DFT results

Crystal & System & Functional & Remark & Molecular E_ads, negative for exothermic adsorption [eV] \\
\hline
bare TiN(100) & trihydrido(trimethylamine)aluminium adsorbed on a full inhibitor layer of aniline (bound by aniline → C6H6N* + ½ H2; 4.5 per nm²), 1.78 nm² cell & optB88-vdW//r2SCAN+rVV10 & not checked against measurements; its electronic state is in doubt & -0.45 \\